DFT results

AgFeO(SeO₃) in P-1 was studied in r2SCAN+U+rVV10, where its density equals 5.48 g/cm³ and its energy above competing phases equals 92 meV/atom.